Formula, Symmetry, Case, Method, Remark, ²⁹Si isotropic hyperfine coupling constant [MHz], b(²⁹Si) (A∥ = a + 2b) [MHz]
3C-SiC, F-43m, "Au on Si's site, 3C polytype, charge -1, spin 1, about C3v symmetry, nucleus: Si with 4 C at 1.83 to 1.89 Å, 3.16 Å from the atom with the most spin, mean of 3 alike", DD-PBE0 on HSE06 geometries, the ground state is unsure; the isotropic part lacks core polarization, 7.58, 0.16